{"compound": "[IrCl3(H2O)3]⁺(aq)", "system": "octahedral, doublet", "method": "ωB97M-V/SMD//B3LYP-D4 with 12 explicit outer waters", "total intrinsic atomic orbital charge on the outer waters [e]": 0.62}
{"compound": "2H-AlN", "system": "complex formed by interstitial H and a vacancy on the Al sublattice (H_i–V_Al), charge -2, Cs symmetry, local vibrational mode: the highest of 3, mainly a stretch of N-H", "method": "HSE06 at r2SCAN's lattice", "harmonic wavenumber [cm-1]": 3273}
{"compound": "the gas-phase dissociation GaMe(OH) → GaMe + OH", "method": "ωB97M-V//ωB97X-D3(BJ)", "remark": "not checked against measurements", "bond dissociation energy at 0 K [eV]": 2.83}
{"compound": "atomistic model 4 of SiO2 on the basal planes of 4H-SiC", "system": "C atom (bonded to 4 Si at 1.85 to 1.90 Å; 2.6 Å from the defect's centre; 1.4 Å into the 4H-SiC from the interface at the Si face (0001) of 4H-SiC) at a C dangling bond (backed by three Si, a C adatom on the hollow site) (charge 0; spin moment 1 μB; 0.4 Å into the amorphous SiO2 from the interface at the Si face (0001) of 4H-SiC) in a stack", "method": "PBEsol ΔSCF on HSE06 geometries", "remark": "atoms' shifts narrowly missed their lab check; one small model of the interface; the mean of any spin-split line", "core-level C 1s binding-energy shift (relative to the same atom without the defect) [eV]": 0.07}
{"compound": "amorphous 1:3:2 indium-gallium-zinc oxide", "system": "Zn atom (neighbours O at 1.89, 1.94 and 1.99 Å; H at 1.68 Å; nearest metal Ga at 3.16 Å; 1.68 Å from the defect) at an O vacancy holding one H (charge 0; as H on metal; the missing O was bonded to 2 Ga and 1 Zn; nearest metals Ga at 1.6 Å, Ga at 1.9 Å, Zn at 2.2 Å, Ga at 3.2 Å and Ga at 3.3 Å)", "method": "LAK on r2SCAN geometries", "remark": "a learned potential made the glass; this form is never the stable one in HSE06", "net s spin on the atom (in its PAW sphere) [electrons]": 0.017, "net p spin on the atom (in its PAW sphere) [electrons]": 0.027, "net d spin on the atom (in its PAW sphere) [electrons]": 0.013}
{"compound": "gaseous Zn(CH2SiMe3)Cl⁻", "system": "doublet, anion of: chloro(trimethylsilylmethyl)zinc", "method": "ωB97X-D3(BJ)", "Hirshfeld charge on the Zn atom [e]": 0.01, "Hirshfeld charge on the trimethylsilylmethyl ligand [e]": -0.54, "Hirshfeld charge on the Cl atom [e]": -0.48, "Hirshfeld spin population on the Zn atom": 0.76, "Hirshfeld spin population on the trimethylsilylmethyl ligand": 0.17, "Hirshfeld spin population on the Cl atom": 0.07}
{"compound": "amorphous phase of InGaZnO4 (3 K/ps quench)", "system": "O atom (bonded to 1 In, 1 Ga and 1 Zn; 3.20 Å from the defect) at interstitial H (charge -1; as a hydroxyl; nearest metals Ga at 2.3 Å, Ga at 2.5 Å, In at 2.7 Å, In at 2.9 Å and Ga at 2.9 Å)", "method": "LAK on r2SCAN geometries", "remark": "such values missed their lab check; a learned potential made the glass; it may ionize in a larger cell; metals trap two of the electrons, and in HSE06 such forms are almost never as stable as charge +1; includes a lasting rearrangement of the glass", "quadrupole coupling C_Q of ¹⁷O [MHz]": 4.28}
{"compound": "hydroxylated monoclinic ZrO2(-111), with 4.5 bridging OH per nm²", "system": "MoO2Cl2 adsorbed on a full inhibitor layer of acetic acid (bound by AcOH + OH* → C2H3O2* + H2O; 4.5 per nm²), 1.33 nm² cell", "method": "transition-state theory on optB88-vdW//r2SCAN+rVV10", "remark": "not checked against measurements; with estimated vibrations", "Arrhenius activation energy of molecular desorption (400 °C) [eV]": 1.55, "log10 of the rate constant of molecular desorption in s⁻¹ (250 °C)": 3.7, "log10 of the rate constant of molecular desorption in s⁻¹ (400 °C)": 7.1, "log10 of the rate constant of molecular desorption in s⁻¹ (550 °C)": 9.2}
{"compound": "first intermediate in the aqueous cleavage of the Si-N bond of Si(NH2)3-N(CH3)SiH3 (a cluster model of SiCN) by water (helped by H3PO4)", "system": "3 further explicit waters, etchant at 1 mol/L, associative path; at this point: adduct", "method": "B3LYP-D4/C-PCM", "Si-N distance (bond to the leaving group) [Å]": 1.766, "Si-O distance (new bond) [Å]": 1.803, "angle between the new bond and the bond to the leaving group [degrees]": 93}
{"compound": "AlH(CH3)Br adsorbed on Al-terminated Al3Ti(110)", "method": "rev-vdW-DF2", "remark": "this method missed its lab check", "adsorption energy (negative if bound) [eV]": -1.84, "formation energy (against Al(s), HBr(g), CH4(g) and H2(g)) [eV]": -1.86}
{"compound": "the reaction Mo(CH2CHCH2)Cp(CO)2* + O* → Mo(CH2CHCH2)(CO)2* + cyclo[CH(O)CHCHCHCH]* on Mo(110)", "method": "harmonic transition-state theory on rev-vdW-DF2", "remark": "this method missed its lab check on barriers; the saddle is only one stage's, and another may be higher; DFT didn't follow the whole path", "log10 of the forward rate constant in s⁻¹ (200 °C, per site at unit coverages)": -23.9, "log10 of the forward rate constant in s⁻¹ (300 °C, per site at unit coverages)": -17.5, "log10 of the forward rate constant in s⁻¹ (400 °C, per site at unit coverages)": -13.0, "log10 of the backward rate constant in s⁻¹ (300 °C, per site at unit coverages)": -8.0}
{"compound": "ZrNi2Si2", "space_group": "I4/mmm", "method": "RPBE + Boltzmann transport", "remark": "the same calculation in r2SCAN missed its lab check", "electron mean free path at 295 K, as ρλ over the phonon-limited resistivity (along a) [nm]": 7.00, "electron mean free path at 295 K, as ρλ over the phonon-limited resistivity (along c) [nm]": 7.94, "current-weighted electron mean free path at 295 K (along a) [nm]": 7.92, "current-weighted electron mean free path at 295 K (along c) [nm]": 8.71}
{"compound": "HfGa2-type TiAl2", "method": "RPBE//rev-vdW-DF2", "harmonic enthalpy of formation at 298 K [eV/atom]": -0.421}
{"compound": "surface reaction N2H4(ads) → 2 NH2(ads) on Ru(0001) with 2.5 preadsorbed acetylacetonate ligands per nm²", "system": "1.59 nm² cell, acac: acetylacetonate", "method": "harmonic transition-state theory on rev-vdW-DF2", "remark": "this method missed its lab check on clean surfaces' barriers", "log10 of the forward rate constant in s⁻¹ (200 °C)": 7.0, "log10 of the forward rate constant in s⁻¹ (300 °C)": 8.1, "log10 of the forward rate constant in s⁻¹ (400 °C)": 9.0, "log10 of the backward rate constant in s⁻¹ (300 °C, per site at unit coverages)": -2.4}
{"compound": "the gas-phase dissociative ionization e⁻ + ZrCl3(NHMe) → ZrCl3 + NHMe⁺ (rearranged) + 2 e⁻", "method": "PBE0-D3(BJ)//ωB97X-D3(BJ)", "remark": "not checked against measurements", "thermochemical threshold energy at 0 K [eV]": 10.03}
{"compound": "bare C54-TiSi2(001)", "system": "HfCl4 adsorbed on a full inhibitor layer of pyridine (bound by pyridine → C5H4N* + H*; 3.8 per nm²), 1.57 nm² cell", "method": "transition-state theory on r2SCAN+rVV10", "remark": "not checked against measurements; the slab has a lower form; with estimated vibrations", "Arrhenius activation energy of molecular desorption (250 °C) [eV]": 0.52, "log10 of the prefactor of molecular desorption in s⁻¹ (250 °C)": 17.6, "log10 of the rate constant of molecular desorption in s⁻¹ (150 °C)": 11.4, "log10 of the rate constant of molecular desorption in s⁻¹ (250 °C)": 12.6}